First-principles data

A15 AuTi3; DFT-r2SCAN; near-Fermi-level density of states (DOS, window half-width ≈ 0.2 eV) 0.895 states/eV per atom
Ta2NbWSe6 in R3; DFT-PBEsol; near-Fermi-level density of states (DOS, window half-width ≈ 0.2 eV) 0.646 states/eV per atom
palladium nickel germanide PdNiGe in P4/nmm, +1.5% biaxial strain in the (110) plane, other dimensions held; HSE12s; near-Fermi-level density of states (DOS, window half-width ≈ 0.2 eV) 0.135 states/eV per atom; strain energy per atom 7.675 meV/atom; half-trace of the in-plane stress tensor (compression negative) 5.901 GPa
AuSn2 in R-3m, +1.5% shear strain between [11-20] and [0001]; DFT-PBEsol; near-Fermi-level density of states (DOS, window half-width ≈ 0.2 eV) 0.503 states/eV per atom; Fermi velocity averaged over the Fermi surface 9.483 10⁵ m/s; strain energy per atom 0.255 meV/atom; shearing stress 0.176 GPa
intermetallic Ca4Cu in Pm-3m; DFT-PBEsol; near-Fermi-level density of states (DOS, window half-width ≈ 0.2 eV) 0.983 states/eV per atom; G_Hill 13.11 GPa; Hill-averaged Young's modulus 33.20 GPa; elastic stiffness coefficient c11 48.19 GPa; elastic stiffness coefficient c12 11.41 GPa; elastic stiffness coefficient c44 10.43 GPa
B2 InRh, +1.6% biaxial strain in the (110) plane; DFT (LDA); near-Fermi-level density of states (DOS, window half-width ≈ 0.2 eV) 0.567 states/eV per atom; Fermi velocity averaged over the Fermi surface 4.199 10⁵ m/s; strain energy per atom 5.368 meV/atom; half-trace of the in-plane stress tensor (compression negative) 3.414 GPa
WPt5 in P-62m, at 3 GPa; OFR2; near-Fermi-level density of states (DOS, window half-width ≈ 0.2 eV) 1.065 states/eV per atom
intermetallic CoAl4 in R-3m; LAK; near-Fermi-level density of states (DOS, window half-width ≈ 0.2 eV) 0.396 states/eV per atom; spin polarisation in the vicinity of the Fermi level -20.20 %; largest single-site spin moment (m_max) 1.325 Bohr magnetons
delta-Al3Ni2, -2% uniaxial strain along [11-20]; optB88-vdW; near-Fermi-level density of states (DOS, window half-width ≈ 0.2 eV) 0.258 states/eV per atom
SrNiAgGa in R3m; DFT-PBEsol; near-Fermi-level density of states (DOS, window half-width ≈ 0.2 eV) 0.539 states/eV per atom; Fermi velocity averaged over the Fermi surface 5.853 10⁵ m/s
PSTi in P4/nmm, on the lattice of ZrPS; SG4; near-Fermi-level density of states (DOS, window half-width ≈ 0.2 eV) 0.525 states/eV per atom
Ti4WGa3 in P4/mmm; TPSS; near-Fermi-level density of states (DOS, window half-width ≈ 0.2 eV) 0.677 states/eV per atom
lanthanum gold oxide La2AuO2 in I4/mmm; DFT-PBEsol; near-Fermi-level density of states (DOS, window half-width ≈ 0.2 eV) 0.343 states/eV per atom; G_Hill 21.46 GPa; Hill-averaged Young's modulus 58.50 GPa; elastic stiffness coefficient c11 133.0 GPa; elastic stiffness coefficient c12 51.74 GPa; elastic stiffness coefficient c13 43.42 GPa
intermetallic Au2SnCuIn2 in P-4m2; r2SCAN-L; near-Fermi-level density of states (DOS, window half-width ≈ 0.2 eV) 0.383 states/eV per atom
Be3HgS2Te2 in P3m1; DFT (LDA) (remark: doubtful: it relaxed to a cell whose proportions differ from the given one's by over 8%); near-Fermi-level density of states (DOS, window half-width ≈ 0.2 eV) 0.241 states/eV per atom
intermetallic Y3PdAg2 in P4/mmm, at 1 GPa; r2SCAN-L; near-Fermi-level density of states (DOS, window half-width ≈ 0.2 eV) 0.718 states/eV per atom
tantalum palladium silicide TaPdSi in P-62m; vdW-DF3-opt2; near-Fermi-level density of states (DOS, window half-width ≈ 0.2 eV) 0.799 states/eV per atom
Br2I2MoO in C2/m; DFT-HSE06; near-Fermi-level density of states (DOS, window half-width ≈ 0.2 eV) 0.137 states/eV per atom
intermetallic ScNbW4 in F-43m; DFT-r2SCAN; near-Fermi-level density of states (DOS, window half-width ≈ 0.2 eV) 0.355 states/eV per atom; isotropically averaged Drude plasma energy 4.508 eV; direction-averaged ρλ 16.77 10⁻¹⁶ Ω m²
intermetallic Sr2CdAu in Amm2; HSEsol; near-Fermi-level density of states (DOS, window half-width ≈ 0.2 eV) 0.594 states/eV per atom; Fermi velocity averaged over the Fermi surface 4.744 10⁵ m/s
molybdenum gallium antimonide MoGaSb in I4mm, on the lattice of MoAlSb; DFT-HSE06; near-Fermi-level density of states (DOS, window half-width ≈ 0.2 eV) 0.065 states/eV per atom
vanadium selenide VSe4 in P4/mcc, on the lattice of NbSe4; SCAN; near-Fermi-level density of states (DOS, window half-width ≈ 0.2 eV) 0.336 states/eV per atom
tungsten gallium carbide W2GaC in R3m, +2.4% biaxial strain in the (0001) plane; rMS-RPBEl; near-Fermi-level density of states (DOS, window half-width ≈ 0.2 eV) 0.576 states/eV per atom; Fermi velocity averaged over the Fermi surface 5.101 10⁵ m/s; half-trace of the in-plane stress tensor (compression negative) 4.661 GPa
LuGa2Ge2 in I4/mmm; HISS; near-Fermi-level density of states (DOS, window half-width ≈ 0.2 eV) 0.308 states/eV per atom